a shorted capacitor of wurtzite AlN (0001) between Pt(111) electrodes, 16 cation planes thick, fcc Pt strained to fit the film, abrupt single-domain model, planes counted from the interface that the polarization points away from | r2SCAN+rVV10 (remark: not checked against measurements; an electrode reconstructed) | out-of-plane polar displacement of cations relative to anions in cation layer 7 0.59 Å | out-of-plane polar displacement of cations relative to anions in cation layer 8 0.59 Å | out-of-plane polar displacement of cations relative to anions in cation layer 9 0.59 Å | out-of-plane polar displacement of cations relative to anions in cation layer 10 0.59 Å | out-of-plane polar displacement of cations relative to anions in cation layer 11 0.59 Å | out-of-plane polar displacement of cations relative to anions in cation layer 12 0.59 Å
a shorted capacitor of wurtzite Al0.67Sc0.33N (0001) between N-ended TiN(111) electrodes, 8 cation planes thick, ordered alloy with zigzag chains of the rarer cation, rock-salt TiN strained to fit the film, abrupt single-domain model, planes counted from the interface that the polarization points away from | r2SCAN+rVV10 (remark: not checked against measurements; the electrode is strained by up to 5.6%) | out-of-plane polar displacement of cations relative to anions in cation layer 7 0.50 Å | out-of-plane polar displacement of cations relative to anions in cation layer 8 0.56 Å
short-circuited Pt(001)/PbTiO3(001)/Pt(001) capacitor with a tetragonal P4mm film, 17 cation planes thick, ending in PbO, fcc Pt strained to fit the film, abrupt single-domain model, with Sr in place of all the outermost cations at its top interface, polarized away from the top interface, planes counted from the interface that the polarization points away from | r2SCAN+rVV10 (remark: not checked against measurements) | out-of-plane polar displacement of cations relative to anions in cation layer 7 0.42 Å | out-of-plane polar displacement of cations relative to anions in cation layer 8 0.31 Å | out-of-plane polar displacement of cations relative to anions in cation layer 9 0.41 Å | out-of-plane polar displacement of cations relative to anions in cation layer 10 0.31 Å | out-of-plane polar displacement of cations relative to anions in cation layer 11 0.41 Å | out-of-plane polar displacement of cations relative to anions in cation layer 12 0.31 Å
a shorted capacitor of tetragonal (P4mm) KNbO3 (001) between Al(001) electrodes, 16 cation planes thick, ending in NbO2 below and KO above, fcc Al strained to fit the film, abrupt single-domain model, polarized toward the top interface, planes counted from the interface that the polarization points away from | r2SCAN+rVV10 (remark: not checked against measurements; an electrode reconstructed) | out-of-plane polar displacement of cations relative to anions in cation layer 7 0.15 Å | out-of-plane polar displacement of cations relative to anions in cation layer 8 0.08 Å | out-of-plane polar displacement of cations relative to anions in cation layer 9 0.12 Å | out-of-plane polar displacement of cations relative to anions in cation layer 10 0.07 Å | out-of-plane polar displacement of cations relative to anions in cation layer 11 0.08 Å | out-of-plane polar displacement of cations relative to anions in cation layer 12 0.04 Å
a shorted capacitor of wurtzite Al0.67Sc0.33N (0001) between Al(111) electrodes, 8 cation planes thick, ordered alloy with zigzag chains of the rarer cation, fcc Al strained to fit the film, abrupt single-domain model, planes counted from the interface that the polarization points away from | r2SCAN+rVV10 (remark: not checked against measurements; an electrode reconstructed) | out-of-plane polar displacement of cations relative to anions in cation layer 7 0.50 Å | out-of-plane polar displacement of cations relative to anions in cation layer 8 0.55 Å
shorted metal/GaN/metal structure ((0001)-oriented wurtzite film, Re(0001) electrodes), 8 cation planes thick, hcp Re strained to fit the film, abrupt single-domain model, planes counted from the interface that the polarization points away from | r2SCAN+rVV10 (remark: not checked against measurements) | out-of-plane polar displacement of cations relative to anions in cation layer 7 0.65 Å | out-of-plane polar displacement of cations relative to anions in cation layer 8 0.71 Å
wurtzite Al0.67Sc0.33N(0001) sandwiched between short-circuited Ti-terminated TiB2(0001) electrodes, 8 cation planes thick, ordered alloy with zigzag chains of the rarer cation, AlB2-type TiB2 strained to fit the film, abrupt single-domain model, planes counted from the interface that the polarization points away from | r2SCAN+rVV10 (remark: not checked against measurements; the electrode is strained by up to 6.8%) | out-of-plane polar displacement of cations relative to anions in cation layer 7 0.53 Å | out-of-plane polar displacement of cations relative to anions in cation layer 8 0.57 Å
wurtzite Al0.67Sc0.33N(0001) sandwiched between short-circuited Zr-terminated ZrB2(0001) electrodes, 8 cation planes thick, ordered alloy with zigzag chains of the rarer cation, AlB2-type ZrB2 strained to fit the film, abrupt single-domain model, planes counted from the interface that the polarization points away from | r2SCAN+rVV10 (remark: not checked against measurements) | out-of-plane polar displacement of cations relative to anions in cation layer 7 0.54 Å | out-of-plane polar displacement of cations relative to anions in cation layer 8 0.51 Å